First-principles data

Calculations on As$_4$P$_3$I$_3$ (space group Cm) with PET-OMat-S+D3(BJ) (machine-learned potential) yield a VRH shear modulus G of 14.49 GPa, an E$_{VRH}$ of 37.22 GPa and a Poisson's ratio from the Hill-averaged bulk and shear moduli of 0.284. With SevenNet-0 (machine-learned potential), we obtain for Ag2PdH4 (space group I4/mmm) (remark: doubtful: it relaxed to a cell whose proportions differ from the given one's by over 8%) a VRH shear modulus G of 16.29 GPa, an E$_{VRH}$ of 45.63 GPa, an elastic stiffness coefficient c$_{11}$ of 114.6 GPa, an elastic stiffness coefficient c$_{12}$ of 55.71 GPa, an elastic stiffness coefficient c$_{13}$ of 60.36 GPa and an elastic stiffness coefficient c$_{33}$ of 105.6 GPa.